Calculated properties

When a (11-20)-oriented ordered Ba0.5Ca0.5ZnGe surface [P-3m1] (t_film = 4.3 Å) is calculated with PBEsol, the average nearest-neighbor distance is 2.708 Å, the film thickness measured between the outermost atomic centers is 3.603 Å and the minimum interatomic distance is 2.480 Å.